When Y2O3 (Ia-3) is measured, the shear modulus is 65 GPa and the Young's modulus is 171.91 GPa (ceramic, dynamic elastic sphere resonance). With PET-OMAD-S (machine-learned potential), we obtain for A-type yttrium oxide a polycrystalline shear modulus in the Voigt-Reuss-Hill approximation of 48.46 GPa, an aggregate Young's modulus Y (VRH) of 131.0 GPa, a stiffness matrix element C11 of 257.4 GPa, a stiffness matrix element C12 of 146.4 GPa, a stiffness matrix element C13 of 98.82 GPa and a stiffness matrix element C33 of 172.9 GPa.